Calculated properties

With r²SCAN, we obtain for Ru<sub>2</sub>CsAs<sub>2</sub> (space group I4/mmm, no. 139) a bulk resistivity at room temperature of 32.0 μΩ-cm.
With r²SCAN, we obtain for Zn<sub>3</sub>Pt (space group I4/mmm, no. 139) a bulk resistivity at room temperature of 10.0 μΩ-cm.
Calculations on IrBaP (space group P2<sub>1</sub>3, no. 198) with r²SCAN yield a bulk resistivity at room temperature of 58.0 μΩ-cm.
With r²SCAN, we obtain for PdAsSe (space group P2<sub>1</sub>3, no. 198) a bulk resistivity at room temperature of 40.0 μΩ-cm.
Calculations on Nb<sub>3</sub>Te<sub>4</sub> (space group P6<sub>3</sub>/m, no. 176) with r²SCAN yield a bulk resistivity at room temperature of 460.0 μΩ-cm.
Calculations on Cu<sub>2</sub>Nb (space group P6/mmm, no. 191) with r²SCAN yield a bulk resistivity at room temperature of 9.5 μΩ-cm.
With PBEsol + spin-orbit coupling, we obtain for Au<sub>5</sub>Ca (space group F-43m, no. 216) a bulk resistivity at room temperature of 30.0 μΩ-cm.
With r²SCAN, we obtain for ZnHo (space group Pm-3m, no. 221) a bulk resistivity at room temperature of 46.0 μΩ-cm.
Calculations on CuNiSb<sub>2</sub> (space group P-3m1, no. 164) with PBEsol + spin-orbit coupling yield a bulk resistivity at room temperature of 8.8 μΩ-cm.
Calculations on Pt<sub>6</sub>MnMg (space group P4/mmm, no. 123) with PBEsol yield a bulk resistivity at room temperature of 14.0 μΩ-cm.
With PBEsol, we obtain for CoFe<sub>7</sub> (space group P4/mmm, no. 123) a bulk resistivity at room temperature of 9.3 μΩ-cm.
With r²SCAN, we obtain for MoSi2-type Hf2Cu (space group I4/mmm) a bulk resistivity at room temperature of 31.0 μΩ-cm.
Calculations on Zn<sub>3</sub>Ba (space group Pmmn, no. 59) with r²SCAN yield a bulk resistivity at room temperature of 44.0 μΩ-cm.
Calculations on Pt<sub>2</sub>PdSc (space group P4/mmm, no. 123) with PBEsol + spin-orbit coupling yield a bulk resistivity at room temperature of 20.0 μΩ-cm.
Calculations on Rh<sub>3</sub>Mg<sub>2</sub>Sc (space group P-3m1, no. 164) with r²SCAN yield a bulk resistivity at room temperature of 4.3 μΩ-cm.
With r²SCAN, we obtain for CaRu2SiP (space group I4mm) a bulk resistivity at room temperature of 27.0 μΩ-cm.
Calculations on L12 PtNi<sub>3</sub> (space group Pm-3m, no. 221) with PBEsol yield a bulk resistivity at room temperature of 3.7 μΩ-cm.
With r²SCAN, we obtain for RhTa<sub>8</sub> (space group I4/mmm, no. 139) a bulk resistivity at room temperature of 24.0 μΩ-cm.
Calculations on CaYS2 (space group R-3m) with r²SCAN yield a bulk resistivity at room temperature of 22.0 μΩ-cm.
Calculations on GaY<sub>3</sub>N (space group Pm-3m, no. 221) with r²SCAN yield a bulk resistivity at room temperature of 27.0 μΩ-cm.
With PBEsol + spin-orbit coupling, we obtain for Pt<sub>2</sub>YB<sub>2</sub>C (space group I4/mmm, no. 139) a bulk resistivity at room temperature of 48.0 μΩ-cm.
With r²SCAN, we obtain for In<sub>3</sub>Se<sub>4</sub> (space group R-3m, no. 166) a bulk resistivity at room temperature of 100.0 μΩ-cm.
Calculations on Ho2Mo2C3 (space group C2/m) with r²SCAN yield a bulk resistivity at room temperature of 64.0 μΩ-cm.
Calculations on Ti7TaC8 (space group Fm-3m) with PBEsol + spin-orbit coupling yield a bulk resistivity at room temperature of 14.0 μΩ-cm.